Calculated properties

gas-phase dissociation MoCpMe⁻ → MoMe + Cp⁻ by ωB97M-V//ωB97X-D3(BJ) (remark: not checked against measurements) -> dissociation energy (T = 0 K) 2.07 eV
the gas-phase dissociation GaCl2(NHtBu)⁻ → GaCl(NHtBu) + Cl⁻ by ωB97M-V//ωB97X-D3(BJ) (remark: not checked against measurements) -> dissociation energy (T = 0 K) 1.93 eV
the gas-phase dissociation SiF2(OH)⁺ → SiF(OH)⁺ + F by ωB97M-V//ωB97X-D3(BJ) (remark: not checked against measurements) -> dissociation energy (T = 0 K) 6.11 eV
bond cleavage in isolated FeF2(CO)2⁻ giving FeF2(CO)⁻ + CO by ωB97M-V//ωB97X-D3(BJ) (remark: not checked against measurements; a ground state's spin is unsure; spin-contaminated) -> dissociation energy (T = 0 K) 0.59 eV
removal of a neutral CO fragment from Mo(CO)5(PF3)⁺ in vacuum to leave Mo(CO)4(PF3)⁺ by ωB97M-V//ωB97X-D3(BJ) (remark: not checked against measurements; far from the other functionals) -> dissociation energy (T = 0 K) 1.51 eV
the gas-phase dissociation TiOBr2⁺ → TiBr2⁺ + O by ωB97M-V//ωB97X-D3(BJ) (remark: not checked against measurements; unsure, as CCSD(T) disagrees) -> dissociation energy (T = 0 K) 4.02 eV
gas-phase dissociation TiCl(OEt)⁺ → TiCl⁺ + OEt by ωB97M-V//ωB97X-D3(BJ) (remark: not checked against measurements; unsure, as CCSD(T) disagrees; a structure keeps a stray imaginary mode) -> dissociation energy (T = 0 K) 4.58 eV
gas-phase dissociation MgH(NHMe)⁻ → MgH⁻ + NHMe by ωB97M-V//ωB97X-D3(BJ) (remark: not checked against measurements) -> dissociation energy (T = 0 K) 2.48 eV
GeF3I⁺ → I⁺ + GeF3 in the gas phase by ωB97M-V//ωB97X-D3(BJ) (remark: not checked against measurements) -> dissociation energy (T = 0 K) 2.37 eV
the gas-phase dissociation HNEt2⁺ → NHEt + C2H5⁺, parent molecule: diethylamine by ωB97M-V//ωB97X-D3(BJ) (remark: not checked against measurements) -> dissociation energy (T = 0 K) 3.49 eV
gas-phase dissociation Hmmp⁺ → CH3OCH2C(CH3)OH⁺ + CH3, parent molecule: 1-methoxy-2-methyl-2-propanol by ωB97M-V//ωB97X-D3(BJ) (remark: not checked against measurements) -> dissociation energy (T = 0 K) 0.75 eV
the gas-phase dissociation SiClBr2I⁺ → SiClBr2 + I⁺ by ωB97M-V//ωB97X-D3(BJ) (remark: not checked against measurements) -> dissociation energy (T = 0 K) 3.59 eV
bond cleavage in gaseous TiCl3(OH)⁻ yielding TiCl2(OH)⁻ and a neutral Cl atom by ωB97M-V//ωB97X-D3(BJ) (remark: not checked against measurements; unsure, as CCSD(T) disagrees; a structure keeps a stray imaginary mode) -> dissociation energy (T = 0 K) 4.83 eV
the gas-phase dissociation V(OMe)⁺ → V⁺ + OCH3 by ωB97M-V//ωB97X-D3(BJ) (remark: not checked against measurements; unsure, as CCSD(T) disagrees) -> dissociation energy (T = 0 K) 3.92 eV
O⁺ loss from the rearranged gas-phase CrO2Cl2⁺ ion to give CrOCl2 by ωB97M-V//ωB97X-D3(BJ) (remark: not checked against measurements; unsure, as CCSD(T) disagrees; the double hybrid and the other functionals disagree) -> dissociation energy (T = 0 K) 5.95 eV
gas-phase dissociation GaMe⁺ → Ga + CH3⁺ by ωB97M-V//ωB97X-D3(BJ) (remark: not checked against measurements) -> dissociation energy (T = 0 K) 4.59 eV